{"compound": "NiGaSnSiO6", "space_group": "R3", "method": "vdW-DF2", "remark": "doubtful: the cell and its end members may not have kept one structure", "NiGaSi2O6–NiGaSn2O6 mixing energy (R3 endmembers as reference) [meV/atom]": 61.80}